Calculated properties

| compound | symmetry | system | method | remark | N(E) within ~0.2 eV of E_F [states/eV per atom] |
|---|---|---|---|---|---|
| cubic AuCd3(1 1 1) surface | Pm-3m | 7.4 Å thin film | PBEsol | doubtful | 0.310 |
| orthorhombic PtGe2(0 1 0) surface | Pnnm | 6.2 Å thin film | r2SCAN | - | 0.516 |